Compound; Symmetry; System; Theory; Remark; Result
adsorbed AlH(CH3)2 on Al-terminated Al3Ti(110) carrying 10.0 pre-adsorbed Cl per nm²; -; 1.4 nm² cell; rev-vdW-DF2; "the surface itself rearranges; an adsorbed state may be short-lived; the layer has a lower arrangement that the search missed; may include a further rebuilding of the surface"; "shortest H–Al bond length between adsorbate and surface 1.70 angstrom; length of the Al–C bond in the adsorbed state 1.96 angstrom; length of the Al–H bond in the adsorbed state 1.71 angstrom"
m-hafnium oxide; -; In_Hf–N_O center, charge -1, spin 1/2, on the O site with 3 Hf at a mean 2.08 Å, about C1 symmetry, nucleus: O with 3 Hf at 2.04 to 2.15 Å, 2.77 Å from the atom with the most spin; DD-PBE0 on HSE06 geometries; this charge is never the stable one; "¹⁷O isotropic hyperfine coupling constant -12.7 MHz; ¹⁷O dipolar hyperfine coupling T (A∥ = a_iso + 2T) -5.74 MHz; ¹⁷O quadrupole coupling constant 0.95 MHz; spin-up minus spin-down electron count in the atom's Voronoi cell 0.034 electrons"
BN; F-43m; C on B's site next to a vacancy of B, charge -1, spin 1/2, about Cs symmetry; r2SCAN on HSE06 geometries; -; "total net spin on boron atoms -0.02 electrons; total net spin on carbon atoms 0.00 electrons; total net spin on nitrogen atoms 1.02 electrons"
the second transition state in the aqueous cleavage of the In-N bond of In(NH2)2(NH3)-NHIn(NH2)2(NH3) (a cluster model of InN) by HF with H3O⁺; -; "3 further explicit waters, etchant at 1 mol/L, its parts already together, a path on which the metal first binds the new group; at this point: In-N breaks"; ωB97M-V/SMD//B3LYP-D4; -; "In-N Wiberg bond order (bond to the leaving group) 0.07; IAO-derived charge of the indium center 1.57 e; IAO charge q(N) of the leaving atom -1.05 e"
Ga adatom on a freestanding 2H-WS2 monolayer; -; -; HSE; such sites, shapes and spins missed their lab check; "net spin polarization N_↑ − N_↓ in the +1 charge state 0.0 Bohr magnetons; d_NN(Ga–S), q = +1 2.77 angstrom; height of the Ga atom above the outermost atomic plane (q = +1) 2.06 angstrom; q_Bader(Ga), charge state +1 0.75 e; net spin polarization N_↑ − N_↓ in the -1 charge state 0.0 Bohr magnetons; d_NN(Ga–S), q = -1 2.60 angstrom"
Ag substituting for Cu at the (211) twin boundary in θ-CuAl2; -; one solute atom per 0.74 nm²; GGA-PBEsol; not checked against measurements; ΔE_seg for the lowest-energy segregation site, bulk CuAl2 substitutional reference (negative = attractive) -0.14 eV
the gas-phase abstraction Zn(C2H5)2 + NH2 → Zn(C2H4)(C2H5) + NH3; -; -; transition-state theory with Eckart tunneling on ωB97M-V//ωB97X-D3(BJ); overstated, as the saddle lies below the reactants; "base-10 logarithm of the high-pressure-limit probability of reaction per collision at 100 °C -1.6; base-10 logarithm of the high-pressure-limit probability of reaction per collision at 200 °C -2.2; base-10 logarithm of the high-pressure-limit probability of reaction per collision at 300 °C -2.6; base-10 logarithm of the high-pressure-limit probability of reaction per collision at 400 °C -2.8"
a Si vacancy with added 4 H near the interface of SiO2 on the polar faces of 4H-SiC; -; 0.7 Å into the 4H-SiC from interface 1, the Si face, (0001), of 4H-SiC against SiO2; HSE; "one site in one model; the defect moves or rebonds away from this site; includes a wider rearrangement of the stack; not checked against measurements"; "−ΔE for the capture of 4 free H atoms, with q = 0 before and after capture 15.51 eV; binding energy (positive if bound) relative to 4 free H atoms (Fermi level at the VBM of 4H-SiC) 12.11 eV; binding energy (positive if bound) relative to 4 free H atoms (Fermi level at mid-gap of 4H-SiC) 14.85 eV"
4H-silicon carbide; -; Ta_Si center, 4H polytype, charge 0, spin 1/2, on the quasi-cubic site of Si, about C1 symmetry, nucleus: Si with 4 C at 1.87 to 1.91 Å, 2.99 Å from the atom with the most spin; PBEsol on HSE06 geometries; not fully relaxed; spin-up minus spin-down electron count in the atom's Voronoi cell 0.024 electrons
Mo; Im-3m; C-N pair (interstitial C and interstitial N), 108-site supercell, 2.85 Å apart, sharing 2 host neighbours, C beside 6 Mo, N beside 6 Mo; PBEsol on rescaled r2SCAN geometries; "not checked against measurements; the interaction reaches far, so further shells and periodic images may matter"; binding energy E_b (positive values indicate an attractive interaction) 0.348 eV
hydroxylated α-cristobalite SiO2(101) (single silanols, 4.9 OH/nm²); -; "band of the antisymmetric C-H stretch of CH3 bonded to N (the lower in wavenumber of 2 such; 5 modes per cell) at the reacting site after the step Zr-O-H* + Hf(NMe2)4 → Zr-O-Hf(NMe2)3* + HNMe2 (earlier: ZrCl4 binds at O-H and loses Cl as HCl, then H2O replaces the grafted group's Cl with OH, releasing HCl (three times)), 1.6 nm² cell"; r2SCAN+rVV10; "such values missed their lab check in r2SCAN+rVV10; the product may have lower forms"; "min. harmonic freq. in the band 2966 cm-1; highest harmonic normal-mode frequency within the band 2993 cm-1"
tetragonal barium titanate; P4mm; Sc_Ti center; HSE; "the perfect host is probably unstable at 0 K; this charge state isn't settled"; "minimum Sc–O interatomic distance in charge state +1 2.01 angstrom; off-center displacement of Sc (charge state +1) 0.07 angstrom; minimum Sc–O interatomic distance in charge state -1 2.05 angstrom; off-center displacement of Sc (charge state -1) 0.06 angstrom"
homogeneous gas reaction RuH2(PF3)4 + Cl → RuH(PF3)4 + HCl (abstraction by Cl); -; -; r2SCAN-D4//ωB97X-D3(BJ); the same calculation in ωB97M-V missed its lab check on transition metals' reaction enthalpies; Δ_rH(298 K) -115.1 kJ mol⁻¹
normal Al–O bond near the Al2SiO5/GaN interface on the (0001) face; -; 1.4 Å into the amorphous Al2SiO5 from interface 1, the Ga face, (0001), of GaN against Al2SiO5, total charge 0, reaction: among the atoms of Al-O + HF, a step that breaks O-H, O-Al, O-Al, Al-F, Al-O and Al-F and forms O-H, Al-O, Al-F and Al-O; HISS; "one path at one site in one model; an end point may not be fully relaxed; not checked against measurements"; energy of the reaction-path starting point relative to the neutral site and HF at infinite separation 0.30 eV
clean niobium (110) surface; -; ordered monolayer of the carboxylic acid C5H10O2 (R-COOH → RCOO* + ½ H2, R = butyl), 5.21 molecules per nm², 2 per cell; BEEF-vdW on rev-vdW-DF2 geometries; not checked against measurements; substrate workfunction (WF) before SAM deposition 4.68 eV
reaction Ru(acac)3(g) + 7 AlH3(N(CH3)3)(g) → RuAl6(s) + AlH2(acac)(g) + 7 N(CH3)3(g) + 2 CH3CHCH2(g) + 4 CO(g) + 21/2 H2(g); -; acac: acetylacetonate; rev-vdW-DF2; this method missed its lab check, putting depositions too far uphill; "reaction energy (electronic) 1.76 eV; Δ_rG at 200 °C, p_i = 1 bar for every gas -9.99 eV; Δ_rG at 300 °C, p_i = 1 bar for every gas -12.20 eV; Δ_rG at 400 °C, p_i = 1 bar for every gas -14.43 eV"
gaseous Sn(SMe)4; -; name: tetrakis(methanethiolato)tin; G0W0@ωB97X-D3(BJ)//ωB97X-D3(BJ); not checked against measurements; E_B of occupied level 14 (numbered from the HOMO, degenerate levels grouped) 24.4 eV
amorphous Si3N4 with 4.3 NH2 and 4.3 NH per nm²; -; reaction N-H* + SiH3(NiPr2) → N-SiH3* + HNiPr2 (first ligand exchange), 1.16 nm² cell; transition-state theory on HSE06-D3(BJ)//r2SCAN+rVV10; "r2SCAN+rVV10 missed its lab check on barriers; its edge-sharing tetrahedra may be unusually reactive; one patch of a glass that a learned potential made"; "base-10 logarithm of the forward reaction rate constant (s⁻¹) from the adsorbed complex at 100 °C -2.0; base-10 logarithm of the forward reaction rate constant (s⁻¹) from the adsorbed complex at 200 °C 1.1; base-10 logarithm of the forward reaction rate constant (s⁻¹) from the adsorbed complex at 300 °C 3.0; base-10 logarithm of the forward reaction rate constant (s⁻¹) from the adsorbed complex at 400 °C 4.4"
the reaction Ru(CH2CHCH2)2(cod)* → Ru(CH2CHCH2)(CH2CCH2)(cod)* + H* on Ru(0001) precovered with 7.5 O per nm²; -; 1.59 nm² cell, cod: 1,5-cyclooctadiene; harmonic transition-state theory on optB88-vdW//rev-vdW-DF2; "the same calculation in rev-vdW-DF2 missed its lab check on clean surfaces' barriers; any barrier to entering the layer is left out; may be too fast, as any rise to the separated fragments isn't counted"; log10 of the reactive sticking coefficient at 300 °C, neglecting site blocking by the layer -0.1
a-In–Ga–Zn–O with cation ratio In:Ga:Zn = 1:1:4; -; O atom (neighbours Zn at 1.84 Å (which has 3 O), Zn at 1.96 Å (5 O), In at 2.13 Å (5 O)), defect-free, quenched sample 5, 1 eV broadening, energy scale calibrated to ZnO's measured peak; r2SCAN with half a core hole; "not checked against measurements; a learned potential made the glass"; "O K-edge absorption cross section at the 1st of 3 peaks 1.17 Mb; O K-edge absorption cross section at the 2nd of 3 peaks 0.88 Mb; O K-edge XAS peak height (absolute cross section, 3rd of 3 peaks) 0.45 Mb"
HCOO adsorbed on Ir(111) precovered with 1.9 (EtCp) per nm²; -; 1.61 nm² cell; r2SCAN+rVV10//rev-vdW-DF2; "the same calculation in rev-vdW-DF2 missed its lab check on clean surfaces; the clean surface's cell may differ in width"; adsorption energy relative to that on the clean surface (positive = destabilized) 0.09 eV
non-crystalline GeSe; -; reaction Ge-Ge + H2S → Ge-SH + H-Ge of one molecule with one Ge-Ge bond, lowest found in a search over such bonds; PBE0-D3(BJ) on r2SCAN+rVV10 geometries; "barely checked against measurements; a learned potential made the glass; probably about 0.2 eV too low, to judge by coupled cluster on molecules; includes a lasting rearrangement of the glass"; relative TS energy ΔE_TS (w.r.t. the gas-phase reactant and guest-free glass) 0.76 eV
a-In–Ga–Zn–O with cation ratio In:Ga:Zn = 1:4:1; -; "O atom (bonded to 3 Ga and 1 Zn; 3.56 Å from the defect) at an O vacancy holding two H (charge +2; as one H on metal and a hydroxyl; the missing O was bonded to 3 Ga and 1 Zn; nearest metals Ga at 1.8 Å, Ga at 2.0 Å, Ga at 2.4 Å, Zn at 2.7 Å and Ga at 3.5 Å)"; r²SCAN; "such values missed their lab check; a learned potential made the glass"; "¹⁷O quadrupole coupling C_Q (eQV_zz/h) -2.57 MHz; quadrupole asymmetry parameter η 0.83"
clean anatase TiO2(101); -; "surface Ti atom (bonded to 5 O, and to O of the adsorbate; 0.8 Å below the adsorbate-free surface's top heavy atom) beside intact adsorbed CoCp(CO)2, coverage 0.86 per nm²"; r2SCAN+rVV10; -; "length of the shortest titanium–oxygen bond 1.80 angstrom; length of the longest titanium–oxygen bond 2.04 angstrom; Ti(surface)-O(adsorbate) bond distance 2.39 angstrom"
gallium antimonide; F-43m; in shear on (110) along [001], other stresses relaxed; RPBE; not checked against measurements; engineering shear strain γ_m corresponding to the stress maximum 28 %
a-In–Ga–Zn–O with cation ratio In:Ga:Zn = 5:1:6; -; "O atom (bonded to 2 In and 2 Zn; 3.13 Å from the defect) at interstitial H (charge +1; as a hydroxyl; nearest metals In at 2.6 Å, In at 2.7 Å, In at 2.7 Å, Zn at 2.9 Å and Ga at 2.9 Å)"; r²SCAN; "not checked against measurements; a learned potential made the glass; includes a lasting rearrangement of the glass; without the cell's charged background, about 0.2 eV higher per unit of positive charge; with the core hole its sign may differ"; "O 1s BE shift (initial state only) vs. mean O BE of the defect-free film 0.09 eV; ΔE_B(O 1s, initial state) with respect to the same site in the defect-free cell 0.10 eV"
gaseous GaF3(NHMe2); -; name: (dimethylamine)trifluorogallium; binary-encounter-Bethe (BEB) theory on G0W0 levels//ωB97X-D3(BJ); not checked against measurements; "total electron-impact ionization cross section at 15 eV 0.380 Å²; total electron-impact ionization cross section at 20 eV 2.84 Å²; total electron-impact ionization cross section at 30 eV 7.25 Å²; total electron-impact ionization cross section at 50 eV 11.8 Å²; total electron-impact ionization cross section at 70 eV 13.5 Å²; total electron-impact ionization cross section at 100 eV 14.0 Å²"
Rh(CH2CHCH2)(CO)2(a) → Rh(CH2CHCH2)(CO)(a) + CO(a) on oxygen-precovered rhodium (211) at 7.5 O nm⁻²; -; 1.07 nm² cell; rev-vdW-DF2; the layer rearranges into a higher form than its reference, and a lower one may exist; "length of the breaking Rh-C bond in the transition state 2.50 angstrom; rigid-slab imaginary frequency at the first-order saddle point, given as a positive number 129 cm-1; q_ads(TS), net Bader charge -0.04 e; ZPVE correction to the forward barrier height -0.04 eV"
Pca2_1 Hf0.5Zr0.5O2(001) ferroelectric capacitor with Mo(001) electrodes under short-circuit boundary conditions; -; 8 cation planes thick, ordered alloy, bcc Mo strained to fit the film, abrupt single-domain model, polarization counted from cubic fluorite; RPBE on r2SCAN+rVV10 geometries; "the same calculation in r2SCAN+rVV10 missed its lab check; the electrode is strained by up to 5.6%; includes any change in the interface's bonding"; change in electron Schottky barrier height on polarization reversal (P away from minus toward the electrode) -0.41 eV
Al(CH3CH(CH2)CH3)2 + RuF5 → Al(CH3CH(CH2)CH3)2F + RuF4 (all species adsorbed, RuAl(110), Al/Ru termination); -; -; harmonic transition-state theory on rev-vdW-DF2; this method missed its lab check on barriers; log₁₀(k_−1/s⁻¹), reverse step, per site with θ = 1 for each reacting adsorbate, T = 300 °C -3.2
amorphous In-Ga oxide (In:Ga = 1:2); -; "In atom (bonded to 5 O and 1 H; to 6 O without the defect; 1.93 Å from the defect) at interstitial H (charge -1; as H on metal; nearest metals Ga at 1.7 Å, In at 1.9 Å, Ga at 3.0 Å, Ga at 3.3 Å and In at 3.3 Å)"; r²SCAN; "such values missed their lab check, which had only other elements; a learned potential made the glass; usually not the lowest form at this charge"; "¹¹⁵In NQCC (C_Q) -229 MHz; quadrupole asymmetry parameter η 0.15"
rock-salt magnesium oxide; -; Na_Mg–Ti_Mg center, charge -1, spin 1, about C2v symmetry, nucleus: O with 6 Mg at 2.08 to 2.13 Å, 4.72 Å from the atom with the most spin, mean of 4 alike; HSE; -; "¹⁷O HFC principal value A_ii (lowest in magnitude) -0.16 MHz; intermediate-magnitude principal value of the ¹⁷O hyperfine tensor -0.17 MHz; ¹⁷O principal hyperfine coupling constant (largest in magnitude) -0.53 MHz; core correction A_1c to the ¹⁷O Fermi-contact hyperfine coupling 0.01 MHz"